DFT results

## pair of neutral N and Cr atoms in vacuum, lowest electronic state found, relative to the separated-atom limit
scalar-relativistic PBE0 results
remark: not checked against measurements
interaction energy (0.1 Å apart): 12036.0 eV
interaction energy (0.125 Å apart): 8405.0 eV
interaction energy (0.15 Å apart): 6142.3 eV
interaction energy (0.2 Å apart): 3540.1 eV
interaction energy (0.25 Å apart): 2191.0 eV
interaction energy (0.3 Å apart): 1441.6 eV

## an isolated pair of neutral Sc and Rb atoms, lowest electronic state found, relative to the separate atoms
scalar-relativistic ωB97M-V results
remark: not checked against measurements
interaction energy (1.2 Å apart): 65.19 eV
interaction energy (1.3 Å apart): 45.53 eV
interaction energy (1.4 Å apart): 32.09 eV
interaction energy (1.5 Å apart): 22.76 eV
interaction energy (1.6 Å apart): 16.14 eV
interaction energy (1.8 Å apart): 8.189 eV

## pair of neutral Mg and Mo atoms in vacuum, lowest electronic state found, relative to the separated-atom limit
scalar-relativistic CCSD(T) results
remark: not checked against measurements
interaction energy (0.6 Å apart): 557.6 eV
interaction energy (0.7 Å apart): 333.9 eV
interaction energy (0.9 Å apart): 144.1 eV
interaction energy (1 Å apart): 97.31 eV
interaction energy (1.1 Å apart): 65.82 eV
interaction energy (1.2 Å apart): 43.64 eV

## an isolated pair of neutral Ca and Os atoms, lowest electronic state found, relative to the separate atoms
scalar-relativistic MP2 results
remark: not checked against measurements; lacks spin-orbit coupling, which matters here; far from CCSD(T), as second order isn't enough
interaction energy (1.4 Å apart): 18.14 eV
interaction energy (1.5 Å apart): 10.11 eV
interaction energy (1.6 Å apart): 5.344 eV

## an isolated pair of neutral Br and Tc atoms, lowest electronic state found, relative to the separate atoms
scalar-relativistic MP2 results
remark: not checked against measurements
interaction energy (1.6 Å apart): 9.932 eV
interaction energy (1.8 Å apart): 1.531 eV
interaction energy (2 Å apart): -1.724 eV

## an isolated pair of neutral Co and Re atoms, lowest electronic state found, relative to the separate atoms
scalar-relativistic CCSD(T) results
remark: not checked against measurements; lacks spin-orbit coupling, which matters here
interaction energy (1 Å apart): 134.8 eV
interaction energy (1.1 Å apart): 80.03 eV
interaction energy (1.2 Å apart): 47.09 eV
interaction energy (1.3 Å apart): 27.42 eV
interaction energy (1.4 Å apart): 15.88 eV
interaction energy (1.5 Å apart): 9.310 eV

## pair of neutral Sb and Hf atoms in vacuum, lowest electronic state found, relative to the separated-atom limit
scalar-relativistic PBE0 results
remark: not checked against measurements
interaction energy (0.4 Å apart): 8095.8 eV
interaction energy (0.45 Å apart): 5568.5 eV
interaction energy (0.5 Å apart): 3947.4 eV
interaction energy (0.6 Å apart): 2140.6 eV
interaction energy (0.7 Å apart): 1224.1 eV
interaction energy (0.8 Å apart): 720.6 eV

## pair of neutral Na and Ta atoms in vacuum, lowest electronic state found, relative to the separated-atom limit
scalar-relativistic CCSD(T) results
remark: not checked against measurements
interaction energy (0.25 Å apart): 7659.4 eV
interaction energy (0.3 Å apart): 4893.5 eV
interaction energy (0.35 Å apart): 3243.0 eV
interaction energy (0.4 Å apart): 2241.0 eV
interaction energy (0.45 Å apart): 1598.9 eV
interaction energy (0.5 Å apart): 1162.6 eV

## pair of neutral He and Pb atoms in vacuum, lowest electronic state found, relative to the separated-atom limit
scalar-relativistic CCSD(T) results
remark: not checked against measurements; lacks spin-orbit coupling, which matters here
interaction energy (0.6 Å apart): 169.3 eV
interaction energy (0.7 Å apart): 104.4 eV
interaction energy (0.8 Å apart): 66.60 eV
interaction energy (0.9 Å apart): 43.06 eV
interaction energy (1 Å apart): 28.05 eV
interaction energy (1.1 Å apart): 18.40 eV

## an isolated pair of neutral P and Ge atoms, lowest electronic state found, relative to the separate atoms
scalar-relativistic PBE0 results
remark: not checked against measurements
interaction energy (1.1 Å apart): 47.69 eV
interaction energy (1.2 Å apart): 30.56 eV
interaction energy (1.3 Å apart): 18.73 eV
interaction energy (1.4 Å apart): 10.57 eV
interaction energy (1.5 Å apart): 5.059 eV
interaction energy (1.6 Å apart): 1.451 eV

## pair of neutral S and Sc atoms in vacuum, lowest electronic state found, relative to the separated-atom limit
scalar-relativistic r²SCAN results
remark: not checked against measurements
interaction energy (0.45 Å apart): 1017.7 eV
interaction energy (0.5 Å apart): 765.2 eV
interaction energy (0.6 Å apart): 463.0 eV
interaction energy (0.7 Å apart): 299.6 eV
interaction energy (0.8 Å apart): 192.9 eV
interaction energy (0.9 Å apart): 119.8 eV

## pair of neutral V and Kr atoms in vacuum, lowest electronic state found, relative to the separated-atom limit
scalar-relativistic CCSD(T) results
remark: not checked against measurements
interaction energy (2.8 Å apart): 0.316 eV
interaction energy (3 Å apart): 0.221 eV

## pair of neutral Al and Se atoms in vacuum, lowest electronic state found, relative to the separated-atom limit
scalar-relativistic ωB97M-V results
remark: not checked against measurements
interaction energy (2 Å apart): -3.339 eV

## an isolated pair of neutral Zn and Lu atoms, lowest electronic state found, relative to the separate atoms
scalar-relativistic LDA results
remark: not checked against measurements
interaction energy (0.35 Å apart): 7551.9 eV
interaction energy (0.4 Å apart): 5072.3 eV
interaction energy (0.45 Å apart): 3530.8 eV
interaction energy (0.5 Å apart): 2527.0 eV
interaction energy (0.6 Å apart): 1353.4 eV
interaction energy (0.7 Å apart): 735.9 eV

## pair of neutral Mg and Te atoms in vacuum, lowest electronic state found, relative to the separated-atom limit
scalar-relativistic r²SCAN results
remark: not checked against measurements
interaction energy (2 Å apart): 0.202 eV
interaction energy (2.2 Å apart): -1.233 eV
interaction energy (2.4 Å apart): -1.667 eV

## pair of neutral Br and Ru atoms in vacuum, lowest electronic state found, relative to the separated-atom limit
scalar-relativistic ωB97M-V results
remark: not checked against measurements
interaction energy (2.2 Å apart): -3.173 eV